First-principles data

According to DFT (r2SCAN), Mg-site Sc in MgFeBi2O6 (space group R3, #146) (substituted fraction x = 1/4) (remark: doubtful: the cells may differ in a second way, such as a distortion that only some of them made, so their differences needn't come from the stated change) has a substitutional energy of -4.09 eV. At the DFT (r2SCAN) level, LiFeSn2O6 (space group R3, #146) shows a total magnetic moment per atom of 0.50 μB/atom.